Simulation summary

tetragonal Hf<sub>0.5</sub>Zr<sub>0.5</sub>O<sub>2</sub> (P42/nmc) doped with nitrogen on 3.12% of the anion sites, charge-balanced by oxygen vacancies on 1.56% of the O sites, cell and ions relaxed to zero stress, single Hf<sub>16</sub>Zr<sub>16</sub>O<sub>61</sub>N<sub>2</sub> SQS cell by DFT-HSE06 (remark: not checked against measurements) → mean high-frequency relative permittivity 4.67
reaction Ir(MeCp)(cod)(g) + 14 NH3(g) → Ir(s) + 14 HCN(g) + 47/2 H2(g), cod: 1,5-cyclooctadiene by ωB97M(2) with measured sublimation enthalpies (remark: the same calculation in ωB97M-V missed its lab check) → ΔH(298 K) of reaction 25.47 eV
quartz (SiO<sub>2</sub>) in P3<sub>2</sub>21, no. 154, interstitial Pt, charge -1, spin 1/2, about C1 symmetry, nucleus: O with 2 Si at 1.61 Å, 2.81 Å from the atom with the most spin by PBEsol on HSE06 geometries (remark: this charge is never the stable one) → isotropic hyperfine parameter a for ¹⁷O -10.3 MHz, A<sub>dip</sub>(¹⁷O) (A∥ = A<sub>iso</sub> + 2A_dip) -1.33 MHz, C<sub>Q</sub>(¹⁷O) -5.47 MHz, local spin population from Voronoi analysis 0.015 electrons
gas-phase reaction [FeCl3]2 → 2 FeCl3 by ωB97M-V//PBE0-D3(BJ) (remark: spin-contaminated; a ground state's spin is unsure) → ΔH<sub>diss</sub> at 298 K 152.0 kJ mol⁻¹, Gibbs free energy change of the reaction at 298 K and 1 bar 92 kJ mol⁻¹, Gibbs free energy change of the reaction at 500 K and 1 bar 50 kJ mol⁻¹, Gibbs free energy change of the reaction at 700 K and 1 bar 8 kJ mol⁻¹